C<sub>26</sub>H<sub>18</sub>F<sub>8</sub>N<sub>4</sub>O<sub>8</sub> (P-1, #2); r2SCAN+rVV10; average volume per atom: 9 Å3/atom